1. CH₃OH* → CH₂OH* + H* on Ru(10-15) with 1.2 chd per nm², 1.69 nm² cell, chd: 1,3-cyclohexadiene: RPBE//rev-vdW-DF2 (remark: not checked against measurements) energy of reaction with all species adsorbed separately -0.17 eV
2. the reaction CHC(O)CHCC* → CCCHC(C)O* + H* on Rh(100): RPBE//rev-vdW-DF2 (remark: not checked against measurements) energy of reaction with all species adsorbed separately -0.15 eV
3. bond scission of adsorbed CH₂ that gives CH* and H* on iridium (100): optB88-vdW//rev-vdW-DF2 (remark: not checked against measurements) energy of reaction with all species adsorbed separately -0.68 eV
4. CH₃C(CH₂)NC(CH₂)NC(CH₂)CH₃(ads) → CH₃C(CH)NC(CH₂)NC(CH₂)CH₃(ads) + H(ads) on Al/Cu-terminated η2-CuAl(001) in the b < c < a axis setting: rev-vdW-DF2 (remark: not checked against measurements) energy of reaction with all species adsorbed separately 0.02 eV
5. α-cristobalite SiO2(101) with 4.9 single silanols per nm², etch step (*O)2HfF2 + HF(g) + H2O(g) → (*O)HfF3 + *OH + H2O(g) (HF breaking the Hf-O back bond, with H2O as the proton's relay; once the site has reacted with 1 HF; Hf in place of the reacting Si atom; the site also has a dative bond to *OH), 1.63 nm² cell: HSE06-D3(BJ)//r2SCAN+rVV10 (remark: not checked against measurements; the path runs on past a lower adduct) overall reaction energy (isolated reactants to isolated products) -0.45 eV, relative energy of the adsorbed product state (separated reactants = 0) -0.96 eV, energy required to desorb the volatile reaction product 0.51 eV
6. the reaction Al(C2H5)(dmap)* → Al(dmap)* + C2H5* on Al-terminated Ni2Al3(10-11), dmap: 1-dimethylamino-2-propoxide: RPBE//rev-vdW-DF2 (remark: this method puts whole depositions too far uphill) energy of reaction with all species adsorbed separately -0.14 eV